First-principles data

Task: estimate the DFT-PBEsol result for tetragonal FeCoBaAs2 [I-4m2, No. 119].
Answer: DOS within ~0.2 eV of E_F 0.561 states/eV per atom

Q: What does DFT (LDA) give for trigonal Al2Ni [P-3m1, No. 164] ((0001) in-plane biaxial strain of +0.5%)?
A: The DOS within ~0.2 eV of E_F is 0.422 states/eV per atom.